Calculated properties

## Zn6Te4SSe [P-4m2, #115]
Stillinger-Weber (force field) results
bulk modulus K: 71 GPa

## ordered Hf0.5Ti0.5O2 [I-4m2, #119], (100) face, t_film = 7.7 Å
GGA-PBE results
valence band maximum below the vacuum level: 6.78 eV

## ordered Sn0.375Si0.625 [P1, #1]
GGA-PBEsol results
near-Fermi-level density of states (DOS, window half-width ≈ 0.4 eV): 0.176 states/eV per atom

## NaLaO2 [R-3m, #166], (11-20) face, t_film = 5.4 Å
GGA-PBE results
calculated Eg^dir: 1.758 eV

## RuNiSi2 [P21, #4]
PET-OMat-S (machine-learned potential) results
formation enthalpy: -0.59 eV atom⁻¹

## rutile GeO2 [P42/mnm], (001) surface, 5.8 Å film
HSE06@PBE results
valence band maximum below the vacuum level: 9.53 eV

## CdCl2-type MnCl2
r²SCAN results
remark: not the ground state
highest spin moment of any atom: 4.528 μ_B

## NiAl5 [P2/m, #10], neutral Ni(Al) center (next to 8 Al and 4 Ni), 36-atom simulation cell
r²SCAN results
average outward movement of the atoms coordinating the defect site: -0.037 Å
largest displacement of a host atom: 0.202 Å